DFT results

Y2PtAg [Fm-3m, cubic] / PET-OMAD-S (machine-learned potential) (remark: without LO-TO splitting) / highest phonon wavenumber at q = 0 (without LO–TO splitting) 177 cm-1